Calculated properties

Task: estimate the r2SCAN result for tetragonal Mg4Pd15Cu (P4/mmm).
Answer: average interband contribution to Im(ε) in the 800–2500 nm range 36

Q: What does r2SCAN+rVV10 give for monoclinic Ba3P2Se8 (P2_1/c)?
A: The m_h* along b is 0.40 m_0 and the hole eff. mass (c direction) is 1.1 m_0.